Simulation summary

C22H16CoN14S2 in P-1 by HSE06 => calculated E_g^dir 3.53 eV